r2SCAN predicts that Pd6SnTe2 in I4mm has a fraction of incident solar radiation absorbed by a flat surface of 37 %, a localised surface plasmon Q factor (−ε$_{1}$/ε$_{2}$) for 350 nm light of 0.13, a power reflection coefficient at 350 nm of 37 %, a visible light transmission (VLT) at 10 nm film thickness of 26 %, an absolute reflectance anisotropy between polarizations at 350 nm of 6 points and a middle principal plasma frequency normalised by the highest of 1. r2SCAN+D4 gives 2H-MoS$_{2}$ a magnetization M of 0.00 Bohr magnetons per atom.